DFT results

formula  case  method  remark  result
interstitial F beneath the N-terminated (10-11) surface of ε-TaN  1.2 F atoms/nm², most stable site up to 2.15 Å deep  RPBE on rescaled rev-vdW-DF2 geometries  the same calculation in rev-vdW-DF2 missed its lab check on pure metals; metastable, as a structure with a displaced host atom lies lower  F absorption energy relative to gas-phase HF − ½ H2 (negative = exothermic) 2.29 eV; relative energy (on-surface fluorine taken as zero) 4.52 eV
interstitial C atom beneath the Ru(10-11) surface  1.5 C atoms/nm², most stable site up to 2.15 Å deep  rev-vdW-DF2  this method missed its lab check on pure metals  absorption energy E_abs (C from gaseous CH4 minus 2 H2, negative values exothermic) 2.13 eV; relative energy (on-surface carbon taken as zero) 1.65 eV
Al-terminated θ-CuAl2(001) with subsurface interstitial C  1.4 C atoms/nm², most stable site 2.15 to 5 Å deep  RPBE on rescaled rev-vdW-DF2 geometries  the same calculation in rev-vdW-DF2 missed its lab check on pure metals  absorption energy E_abs (C from gaseous CH4 minus 2 H2, negative values exothermic) 2.93 eV; relative energy (on-surface carbon taken as zero) 0.53 eV
subsurface interstitial N under the Si/Ti-terminated Ti5Si3(0001) surface  2.1 N atoms/nm², most stable site up to 2.15 Å deep  BEEF-vdW on rescaled rev-vdW-DF2 geometries  the same calculation in rev-vdW-DF2 missed its lab check on pure metals  absorption energy of N relative to NH3(g) − 3/2 H2(g) (negative = exothermic) -3.07 eV; relative energy (on-surface nitrogen taken as zero) -1.56 eV
interstitial H atom beneath the Pd(100) surface  1.6 H atoms/nm², most stable site 2.15 to 4.3 Å deep  r2SCAN+rVV10 on rescaled rev-vdW-DF2 geometries  -  reaction energy ΔE for 1/2 H2(g) → absorbed H (ΔE < 0 exothermic) -0.09 eV